DFT results

Formula; System; Functional; Remark; ICOHP_avg,before of retained Pd–Pd back bonds for surface Pd that ends up bonded to 1 added Br [eV]; Post-modification mean ICOHP of surviving Pd-Pd back bonds at surface Pd bonded to 1 added Br [eV]
bare Pd(111) following bromine adsorption, 7.6 × 10¹⁴ cm⁻² Br added; cell area 0.79 nm²; r2SCAN+rVV10; "a rebuilt layer, which a real surface needn't reach; from a provisional projection; its electronic state is in doubt; r2SCAN+rVV10's magnetism here may be an artefact"; -0.91; -0.85